Formula  Symmetry  System  observed  Theory  Remark  Result
ordered TaAs₀.₅P₁.₅  P1  -  -  r2SCAN meta-GGA  -  D_calc 8.887 g/cm3; mean NN distance 2.497 angstrom; average nearest-neighbor distance around As (CN = 5) 2.611 angstrom; average nearest-neighbor distance around P (CN = 5) 2.604 angstrom
InGaAs2  I-42d  -  -  r2SCAN meta-GGA  -  D_calc 5.453 g/cm3; mean NN distance 2.507 angstrom; lattice parameter a 5.899 angstrom; c 11.70 angstrom; mean distance between the arsenic site and the 4 closest atoms 2.551 angstrom
Ta2VFe2Co  C2/m  -  -  r2SCAN meta-GGA  doubtful  D_calc 11.85 g/cm3; mean NN distance 2.554 angstrom; lattice parameter a 8.359 angstrom; b lattice parameter 4.883 angstrom; c 4.879 angstrom; lattice parameter β (conventional cell) 124.8 degrees
Au4Zn  I4/mmm  -  -  r2SCAN meta-GGA  -  D_calc 16.91 g/cm3; mean NN distance 2.777 angstrom; lattice parameter a 2.984 angstrom; c 18.83 angstrom; mean distance between the zinc site and the 12 closest atoms 2.795 angstrom
ordered SmAgZn₀.₅Hg₀.₅Ga₂  C222  -  -  DFT (PBEsol)  -  D_calc 8.796 g/cm3; mean NN distance 2.664 angstrom; lattice parameter a 6.155 angstrom; b lattice parameter 10.63 angstrom; c 6.122 angstrom; mean distance between the samarium site and the 16 closest atoms 3.367 angstrom
In₂Ga₂Al₂Sb₅As  P1  -  -  HSE06 hybrid DFT  -  D_calc 5.142 g/cm3; mean NN distance 2.615 angstrom; lattice parameter a 7.578 angstrom; b lattice parameter 7.595 angstrom; c 7.600 angstrom; average nearest-neighbor distance around As (CN = 4) 2.549 angstrom
La₄SnSeS₂  I4̄m2  -  -  r2SCAN meta-GGA  -  D_calc 5.850 g/cm3; mean NN distance 3.003 angstrom; lattice parameter a 6.155 angstrom; c 12.25 angstrom; average nearest-neighbor distance around Se (CN = 6) 3.095 angstrom; average nearest-neighbor distance around S (CN = 6) 3.045 angstrom
BaSrBeAs₂ (barium strontium beryllium arsenide)  Cm  -  -  r2SCAN meta-GGA  -  D_calc 4.425 g/cm3; mean NN distance 2.634 angstrom; lattice parameter a 17.93 angstrom; b lattice parameter 4.165 angstrom; c 7.726 angstrom; lattice parameter β (conventional cell) 92.93 degrees
Sn3STe4Se  P1  -  -  rVV10  -  D_calc 5.968 g/cm3; mean NN distance 2.869 angstrom; lattice parameter a 7.156 angstrom; b lattice parameter 7.160 angstrom; c 7.184 angstrom; average nearest-neighbor distance around Se (CN = 3) 2.848 angstrom
TiRh₂Cu intermetallic  P4/mmm  -  -  r2SCAN meta-GGA  -  D_calc 9.803 g/cm3; mean NN distance 2.626 angstrom; lattice parameter a 3.922 angstrom; c 3.494 angstrom; mean distance between the titanium site and the 12 closest atoms 2.675 angstrom
Pt₆InGe (platinum indium germanide)  P4/mmm  -  -  r2SCAN meta-GGA  -  D_calc 18.00 g/cm3; mean NN distance 2.775 angstrom; lattice parameter a 3.973 angstrom; c 7.938 angstrom; mean distance between the germanium site and the 12 closest atoms 2.779 angstrom
V₂TaWGe₈ (vanadium tantalum tungsten germanide)  P1̄  -  -  r2SCAN meta-GGA  -  D_calc 9.641 g/cm3; mean NN distance 2.671 angstrom; lattice parameter a 4.740 angstrom; b lattice parameter 6.621 angstrom; c 6.659 angstrom; average nearest-neighbor distance around Ta (CN = 10) 2.741 angstrom
Co2Si  Fm-3m  +2% biaxial strain in the (001) plane  unstrained Co2Si (α (orthorhombic), Pnma): density 7.42 g/cm³  r2SCAN meta-GGA  -  D_calc 6.655 g/cm3; mean NN distance 2.279 angstrom; shortest bond length from Si to its first coordination sphere 2.279 angstrom; longest Si bond length in the first coordination shell 2.279 angstrom; strain along the (001) plane normal -1.912 %
ordered ZnSe₀.₂₅Te₀.₇₅  Amm2  -  -  r2SCAN meta-GGA  -  D_calc 5.544 g/cm3; mean NN distance 2.555 angstrom; lattice parameter a 4.251 angstrom; b lattice parameter 8.496 angstrom; c 12.00 angstrom; mean distance between the zinc site and the 4 closest atoms 2.602 angstrom
GaB3As3Sb  P3m1  -  -  r2SCAN meta-GGA  -  D_calc 5.502 g/cm3; mean NN distance 2.155 angstrom; lattice parameter a 3.601 angstrom; c 12.06 angstrom; mean distance between the boron site and the 4 closest atoms 2.187 angstrom
Ta₃Nb₂Ag intermetallic  P4/mmm  -  -  r2SCAN meta-GGA  -  D_calc 12.91 g/cm3; mean NN distance 2.825 angstrom; lattice parameter a 3.351 angstrom; c 9.583 angstrom; mean distance between the silver site and the 14 closest atoms 3.068 angstrom